DFT results

| compound | symmetry | functional | N 2p orbital occupancy per atom | band center ε_2p − E$_{VBM}$ of occupied N states [eV] | H 1s orbital occupancy per atom | band center ε_1s − E$_{VBM}$ of occupied H states [eV] | Mn 3d orbital occupancy per atom | band center ε_3d − E$_{VBM}$ of occupied Mn states [eV] |
|---|---|---|---|---|---|---|---|---|
| C$_{3}$H$_{11}$MnNO$_{8}$P$_{2}$ | P$\bar{1}$, triclinic | r2SCAN+U+rVV10 | 3.8 | -7.94 | 0.5 | -7.01 | 5.2 | -1.96 |